DFT results

rock-salt RbBr in Fm-3m, +2% biaxial strain in the (001) plane, other dimensions held by PBE0@PBE => calculated band gap 6.14 eV [measured: unstrained RbBr (Fm-3m): band gap = 7.7 eV (single crystal)]
ordered Zn$_{0.5}$Cd$_{0.5}$Te in P$\bar{4}$m2, No. 115 by HSE06@PBE => calculated band gap 1.69 eV
HgCd$_2$S$_3$ in Imm2, No. 44, -1.5% biaxial strain in the (001) plane by HSE06@PBE => calculated band gap 1.43 eV
SrBaF$_2$Cl$_2$ in Imma, No. 74, +1% uniaxial strain along [010] by r2SCAN+D4 => calculated band gap 6.24 eV
PbSbAsO6 in P312, +2% biaxial strain in the (0001) plane by GW (G₀W₀@PBE) => calculated band gap 3.19 eV
BiBa$_3$Na$_3$P$_2$ in P$\bar{6}$, No. 174, +5.4% shear strain between [0001] and [11-20] by PBEsol => calculated band gap 0.49 eV
Bi$_8$Te$_9$ in R$\bar{3}$m, No. 166 by PBE+D3(BJ) => calculated band gap 0.00 eV
Mo$_3$TaN$_4$ in P$\bar{3}$m1, No. 164, on the lattice of VMo3N4 by LDA => calculated band gap 0.00 eV
ordered Ge$_{0.5}$Si$_{0.5}$O$_2$ in Cmmm, No. 65 by GW (G₀W₀@PBEsol) => calculated band gap 5.57 eV
theta-Ga$_2$Cu, +4.5% biaxial strain in the (001) plane by r²SCAN => calculated band gap 0.00 eV
Na2S in P63/mmc by WC => calculated band gap 1.67 eV
ordered Ga$_{0.5}$Al$_{0.5}$As in P3m1, No. 156 by GW (G₀W₀@PBE) => calculated band gap 1.55 eV
Rh$_3$Co in Cmmm, No. 65 by vdW-DF-C09 => calculated band gap 0.00 eV
L12 Pt$_3$Ti in Pm$\bar{3}$m, No. 221, +2.4% biaxial strain in the (001) plane, other dimensions held by MS2 => calculated band gap 0.00 eV
Hf$_3$Te$_4$ in R$\bar{3}$m, No. 166 by PBE+D3(BJ) => calculated band gap 0.00 eV
orthorhombic tridymite (silica) in C222$_1$, No. 20 by GLLB-SC => calculated band gap 9.96 eV [measured: SiO2 (phase not stated): band gap = 9.0 eV (300 K)]